Calculated properties

When double perovskite Ca2InOsO6 is calculated with r2SCAN meta-GGA, the rigidity modulus is 75.0 GPa, the Young modulus is 196 GPa, the Poisson ratio (ν) is 0.30, the D_calc is 6.53 g/cm3, the hydrostatic bulk modulus is 166 GPa and the elastic anisotropy index Aᵁ is 0.11.
When SrPo (Fm-3m) is calculated with r²SCAN+rVV10, the rigidity modulus is 20.6 GPa, the Young modulus is 51.1 GPa, the Poisson ratio (ν) is 0.24, the D_calc is 6.23 g/cm3, the hydrostatic bulk modulus is 32.7 GPa and the elastic anisotropy index Aᵁ is 1.0. As measured, it has a density of 6.3 g/cm³ (halite type).
We ran r2SCAN meta-GGA on SrY2Ag2Al7 (R-3m) and found that its rigidity modulus is 57.8 GPa, its Young modulus is 140 GPa, its Poisson ratio (ν) is 0.21, its D_calc is 4.61 g/cm3, its hydrostatic bulk modulus is 81.8 GPa and its elastic anisotropy index Aᵁ is 0.02.
We ran r2SCAN meta-GGA on AgIn2SbO6 (R3) and found that its rigidity modulus is 46.7 GPa, its Young modulus is 127 GPa, its Poisson ratio (ν) is 0.35, its D_calc is 7.07 g/cm3, its hydrostatic bulk modulus is 140 GPa and its elastic anisotropy index Aᵁ is 0.45.
When Mn2Co2IrPtGa2 (P-4m2) is calculated with r2SCAN meta-GGA, the rigidity modulus is 76.5 GPa, the Young modulus is 202 GPa, the Poisson ratio (ν) is 0.32, the D_calc is 11.9 g/cm3, the hydrostatic bulk modulus is 188 GPa and the elastic anisotropy index Aᵁ is 1.9.
We ran r2SCAN meta-GGA on Ti4Nb4Mo3 (C2/m) and found that its rigidity modulus is 39.9 GPa, its Young modulus is 111 GPa, its Poisson ratio (ν) is 0.39, its D_calc is 7.61 g/cm3, its hydrostatic bulk modulus is 166 GPa and its elastic anisotropy index Aᵁ is 0.67.
When Ti3NbGa2C2 (P3m1) is calculated with r2SCAN meta-GGA, the rigidity modulus is 119 GPa, the Young modulus is 286 GPa, the Poisson ratio (ν) is 0.20, the D_calc is 6.02 g/cm3, the hydrostatic bulk modulus is 161 GPa and the elastic anisotropy index Aᵁ is 0.03.
When Sc4Co2IrCu (R-3m) is calculated with r2SCAN meta-GGA, the rigidity modulus is 59.3 GPa, the Young modulus is 151 GPa, the Poisson ratio (ν) is 0.27, the D_calc is 7.01 g/cm3, the hydrostatic bulk modulus is 109 GPa and the elastic anisotropy index Aᵁ is 0.01.
We ran r2SCAN meta-GGA on Mo3Al8 (C2/m) and found that its rigidity modulus is 116 GPa, its Young modulus is 278 GPa, its Poisson ratio (ν) is 0.20, its D_calc is 5.10 g/cm3, its hydrostatic bulk modulus is 153 GPa and its elastic anisotropy index Aᵁ is 0.28. Experiment gives it a density of 5.049 g/cm³ (monoclinic, phase stable above 1403 K, X-ray).
We ran r2SCAN meta-GGA on Mg7Ga4 (P-6m2) and found that its rigidity modulus is 31.7 GPa, its Young modulus is 78.9 GPa, its Poisson ratio (ν) is 0.25, its D_calc is 3.39 g/cm3, its hydrostatic bulk modulus is 51.1 GPa and its elastic anisotropy index Aᵁ is 0.27.
We ran r2SCAN meta-GGA on SrIrPtGe2 (P4/nmm) and found that its rigidity modulus is 53.7 GPa, its Young modulus is 141 GPa, its Poisson ratio (ν) is 0.31, its D_calc is 10.8 g/cm3, its hydrostatic bulk modulus is 122 GPa and its elastic anisotropy index Aᵁ is 0.13.
We ran r2SCAN meta-GGA on La6PtAg5 (Cmmm) and found that its rigidity modulus is 15.8 GPa, its Young modulus is 43.5 GPa, its Poisson ratio (ν) is 0.38, its D_calc is 8.00 g/cm3, its hydrostatic bulk modulus is 59.5 GPa and its elastic anisotropy index Aᵁ is 0.07.
We ran r2SCAN meta-GGA on Ca5Ge2Si (I4/mcm) and found that its rigidity modulus is 30.6 GPa, its Young modulus is 74.0 GPa, its Poisson ratio (ν) is 0.21, its D_calc is 2.85 g/cm3, its hydrostatic bulk modulus is 41.5 GPa and its elastic anisotropy index Aᵁ is 0.37.
When Sc4Ga3Sn (Pmm2) is calculated with r2SCAN meta-GGA, the rigidity modulus is 49.1 GPa, the Young modulus is 123 GPa, the Poisson ratio (ν) is 0.25, the D_calc is 5.04 g/cm3, the hydrostatic bulk modulus is 81.0 GPa and the elastic anisotropy index Aᵁ is 0.62.
When BaRu2Sn2B (P4/mmm) is calculated with r2SCAN meta-GGA, the rigidity modulus is 57.8 GPa, the Young modulus is 138 GPa, the Poisson ratio (ν) is 0.19, the D_calc is 7.93 g/cm3, the hydrostatic bulk modulus is 52.1 GPa and the elastic anisotropy index Aᵁ is 3.0.
We ran r2SCAN meta-GGA on Rh5Ge7 (I4mm) and found that its rigidity modulus is 61.7 GPa, its Young modulus is 164 GPa, its Poisson ratio (ν) is 0.33, its D_calc is 8.74 g/cm3, its hydrostatic bulk modulus is 158 GPa and its elastic anisotropy index Aᵁ is 0.26.
We ran r2SCAN meta-GGA on La6ON5 (C2/m) and found that its rigidity modulus is 70.3 GPa, its Young modulus is 179 GPa, its Poisson ratio (ν) is 0.27, its D_calc is 6.93 g/cm3, its hydrostatic bulk modulus is 132 GPa and its elastic anisotropy index Aᵁ is 0.00.
When CoPt3Ge4 (Pm) is calculated with r2SCAN meta-GGA, the rigidity modulus is 72.0 GPa, the Young modulus is 187 GPa, the Poisson ratio (ν) is 0.30, the D_calc is 12.5 g/cm3, the hydrostatic bulk modulus is 152 GPa and the elastic anisotropy index Aᵁ is 0.23.
We ran r2SCAN meta-GGA on MgP4 (P4_12_12) and found that its rigidity modulus is 41.6 GPa, its Young modulus is 102 GPa, its Poisson ratio (ν) is 0.23, its D_calc is 2.50 g/cm3, its hydrostatic bulk modulus is 63.1 GPa and its elastic anisotropy index Aᵁ is 0.17. Experimentally, MgP4 (CdP4 type, P21/c) has a density of 2.56 g/cm³ (powder, directly measured density).
When KCuS (Pnma) is calculated with r²SCAN+rVV10, the rigidity modulus is 4.5 GPa, the Young modulus is 12.6 GPa, the Poisson ratio (ν) is 0.40, the D_calc is 2.61 g/cm3, the hydrostatic bulk modulus is 19.7 GPa and the elastic anisotropy index Aᵁ is 5.4.
We ran r2SCAN meta-GGA on TaNbMo6 (P4/mmm) and found that its rigidity modulus is 110 GPa, its Young modulus is 288 GPa, its Poisson ratio (ν) is 0.31, its D_calc is 10.9 g/cm3, its hydrostatic bulk modulus is 254 GPa and its elastic anisotropy index Aᵁ is 0.37.
When monoclinic SiAs is calculated with r²SCAN+rVV10, the rigidity modulus is 23.1 GPa, the Young modulus is 56.3 GPa, the Poisson ratio (ν) is 0.22, the D_calc is 3.74 g/cm3, the hydrostatic bulk modulus is 22.3 GPa and the elastic anisotropy index Aᵁ is 5.2. Measurements on it find a density of 3.76 g/cm³.
When Ba3InRuIrO9 (P6_3mc) is calculated with r2SCAN meta-GGA, the rigidity modulus is 43.9 GPa, the Young modulus is 118 GPa, the Poisson ratio (ν) is 0.35, the D_calc is 7.58 g/cm3, the hydrostatic bulk modulus is 128 GPa and the elastic anisotropy index Aᵁ is 1.8.
We ran r2SCAN meta-GGA on PrRhC2 (Amm2) and found that its rigidity modulus is 73.9 GPa, its Young modulus is 191 GPa, its Poisson ratio (ν) is 0.29, its D_calc is 7.57 g/cm3, its hydrostatic bulk modulus is 143 GPa and its elastic anisotropy index Aᵁ is 0.44.